DFT results

1. Si vacancy with added H near the interface of SiO2 on Si0.75Ge0.25(001) strained to Si, at a depth of 0.9 Å in the Si₀.₇₅Ge₀.₂₅ from interface 1: hybrid DFT (HSE06) (remark: one site in one model; the defect moves or rebonds away from this site; includes a wider rearrangement of the stack; the passivant doesn't stay bonded at the defect; not checked against measurements) EB for H relative to H_i 8.3 Å into Si₀.₇₅Ge₀.₂₅ (EF at Si₀.₇₅Ge₀.₂₅ VBM, EB > 0 bound) 1.81 eV, H trapping energy relative to the H interstitial 8.3 Å into Si₀.₇₅Ge₀.₂₅ (positive = bound), EF at the gap center of Si₀.₇₅Ge₀.₂₅ 2.27 eV, energy gained by moving H from an interstitial site 8.3 Å into Si₀.₇₅Ge₀.₂₅ to the bound site, EF at the conduction-band edge of Si₀.₇₅Ge₀.₂₅ 1.81 eV